Simulation summary

compound	system	functional	remark	mean effective co-ordination number of tantalum	avg. bond length (Ta) [Å]	average Bader charge of Ta [e]	mean N–cation coordination number	avg. bond length (N) [Å]	average Bader charge of N [e]
free-standing HfO2 slab (parent phase: monoclinic P21/c, orientation: (001), cation layers: 6)	2×1 cell, bare, doped with 1 Ta for Hf and 1 N for O per 53 Å² cell, dopants in the outermost cation layer	r2SCAN+rVV10	not checked against measurements	5.1	1.985	2.82	4	2.170	-1.67
free-standing Hf0.5Zr0.5O2 slab (parent phase: monoclinic P21/c, orientation: (-111), cation layers: 6)	Hf and Zr in alternate planes, bare, doped with 1 Ta for Hf and 1 N for O per 44 Å² cell, dopants in the middle layers	r2SCAN+rVV10	not checked against measurements	6.2	2.053	2.88	4	2.160	-1.63